formula, system, theory, remark, result
the reaction CH3CH(CH3)OH* → CH3C(CH3)OH* + H* on Ir(111) precovered with 1.9 hfac per nm², "1.61 nm² cell, hfac: hexafluoroacetylacetonate", rev-vdW-DF2, "the barrier may be too low, as DFT didn't follow the whole path", C-H distance in the transition state (breaking bond) 1.80 Å; magnitude of the transition state's imaginary frequency (rigid slab) 158 cm-1; net Bader charge on the adsorbate in the transition state 0.54 e; zero-point correction to the forward barrier -0.18 eV
"near-interface V_O, amorphous HfO2 on 1L WSe2", "6.3 Å into the amorphous HfO2 from interface 1, total charge 0, reaction: among the atoms of the O vacancy + H2, a step that breaks Hf-O, Hf-O, Hf-O and Hf-H and forms Hf-H and Hf-O", HSE06+D3(BJ), one path at one site in one model; a more direct path may be much lower; the start differs between HSE06 and r2SCAN; not checked against measurements, forward barrier 0.21 eV
Si–O bond cleavage in Si(OH)F2-OSiH3 (a cluster model of SiO2) by OH⁻ in aqueous solution, "with 6 extra explicit water molecules and 1 M etchant, via an associative route", ωB97M-V/SMD//B3LYP-D4, this method missed its lab check, "Gibbs energy of the reactant complex relative to the separated reactants (25 °C) -38.5 kJ/mol; Gibbs energy of the first transition state relative to the separated reactants (Si-O forms, 25 °C) -3.3 kJ/mol; Gibbs energy of the first intermediate relative to the separated reactants (adduct, 25 °C) -5.5 kJ/mol; Gibbs energy of the second transition state relative to the separated reactants (3 H transfers, 25 °C) 6.6 kJ/mol; Gibbs energy of the second intermediate relative to the separated reactants (adduct, 25 °C) -61.0 kJ/mol; Gibbs energy of the third transition state relative to the separated reactants (Si-O breaks, 25 °C) 4.3 kJ/mol"
a-HfO2 terminated by OH at an areal density of 6.7 nm⁻², "band of the O-H stretch of OH bonded to two Hf (the higher in wavenumber of 2 such; one mode per cell) at the reacting site after the step O-HfCl3* + H2O → O-HfCl2(OH)* + HCl (earlier: HfCl4 binds at O-H and loses Cl as HCl), A_cell = 1.2 nm²", r2SCAN+rVV10, "one small patch, and a learned potential made the glass; the product may have lower forms", mean length of the stretching bonds 0.959 Å; Cartesian force constant between the bond's two atoms (along the bond) 50.7 eV/Å²